Computed values

We ran harmonic transition-state theory on r2SCAN+rVV10//rev-vdW-DF2 on the reaction H2* → 2 H* on Ru(0001) precovered with 2.9 tmm per nm² (1.02 nm² cell, tmm: trimethylenemethane) (remark: the same calculation in rev-vdW-DF2 missed its lab check on clean surfaces' barriers) and found that its log10 of the site-normalized backward rate constant in s⁻¹ at unit coverages, 300 °C is 7.6 and its log10(reaction probability per collision from the gas) at 300 °C, site blocking by the layer ignored is 0.0.
We ran HSE06 ΔSCF on r2SCAN+rVV10 geometries on a Hf atom (bonded to 4 N, and to O of the surface) of intact adsorbed Hf(NEtMe)4 on am-SiO2 with a surface OH concentration of 4.1 per nm² (adsorbate coverage of 0.69 per nm²) (remark: not checked against measurements; one small patch, and a learned potential made the glass; the surface is metastable, as it has a lower form; at best metastable, as a reacted form is lower; less sure for a transition metal in a compound) and found that its shift in Hf 4f7/2 binding energy from that of Hf with 4 N nearest neighbours in Hf(NEtMe)4 vapour is 0.70 eV.
We ran r²SCAN on monoclinic P21/c HfO2 (in-plane lattice fixed to the polar phase's (111) plane at -2% biaxial strain, most stable orientation of this phase) (remark: not checked against measurements; the monoclinic phase is strongly distorted) and found that its pseudocubic short-axis length is 5.031 Å, its intermediate-length cell edge in the pseudocubic setting is 5.152 Å and its largest of the three pseudocubic cell lengths is 5.361 Å.
We ran r2SCAN + a Boltzmann size-effect model on half-Heusler NiSbZn (single-crystalline, (001) top surface, in-plane current with I ⟂ [110], specularity parameter p = 0 at all surfaces) (remark: not checked against measurements; its bulk resistivity comes from a calculation that missed its lab check) and found that its square-wire resistivity at 295 K and 5 nm linewidth is 29.0 uOhm cm, its square-wire resistivity at 295 K and 10 nm linewidth is 18.0 uOhm cm and its square-wire resistivity at 295 K and 20 nm linewidth is 12.5 uOhm cm.
When the reaction Ti(N(CH3)2)2(NH2)* → Ti(N(CH3)2)(NH2)* + N(CH3)2* on N/Ti-terminated TiN(100) is calculated with r2SCAN+rVV10//rev-vdW-DF2 (remark: the same calculation in rev-vdW-DF2 missed its lab check), the intrinsic activation energy of the surface step, from the adsorbed reactant is 1.40 eV.
When Ce-doped polar orthorhombic Hf0.5Zr0.5O2 (Pca2₁) with Ce on 6.25% of cation sites (Hf15Zr15Ce2O64 SQS (one configuration), (001) film, in-plane strain +1% biaxial, single domain, long axis labelled 1, polarization axis labelled 3 with its sense taken from the fluorite parent) is calculated with DFT-LDA (remark: not checked against measurements), the e33 is -1.96 C/m2, the e31 is -1.59 C/m2, the e32 is -1.60 C/m2, the e15 is -0.24 C/m2 and the e24 is 0.67 C/m2.
When carbon (Fd-3m) (tensile axis ∥ [210], all other σ_ij = 0) is calculated with RPBE (remark: not checked against measurements; in r2SCAN an instability sets in before the peak), the engineering strain at the peak of the tensile stress–strain curve is 22.5 %.
We ran detailed balance with unit sticking on r2SCAN+rVV10//rev-vdW-DF2 on Al(C2H5)F2 on Al/Co-terminated CoAl(110) (remark: the same calculation in rev-vdW-DF2 missed its lab check on binding energies; the slab's lower magnetic state isn't used) and found that its log10 of the rate constant for desorption in s⁻¹ at 200 °C is -2.1, its log10 of the rate constant for desorption in s⁻¹ at 300 °C is 1.4 and its log10 of the rate constant for desorption in s⁻¹ at 400 °C is 3.8.